Calculated properties

MnTiVSe2S2 [#8] was studied in r2SCAN shifted to the HSE06 gap, where its calculated absorption onset relative to the band gap equals 0.10 eV, its photon energy hν at the 10 per micron onset of direct absorption equals 1.13 eV, its direct contribution to the absorption coefficient at 589 nm equals 38 per μm and its ideal PCE at 0.5 μm absorber thickness (direct transitions only) equals 27.7 %.
Within r2SCAN meta-GGA, Pd3Pt2Ag [#123] is found to have a saturation magnetisation μ_0M_s of 0.15 T and a spin polarization at the Fermi level of -13 %.
Po [R-3m] was studied in r2SCAN+rVV10, where its N_6p(EF) of Po in states/(eV·Po atom) equals 0.53.
Within r2SCAN meta-GGA, SrAg2In [#194] is found to have a resistivity × MFP, worst axis of 23.1 ×10⁻¹⁶ Ω m².